According to MACE-MPA-0 (machine-learned potential), La3Cd4 (Immm) (remark: without LO-TO splitting) has a highest optical phonon frequency at Γ of 122 cm⁻¹.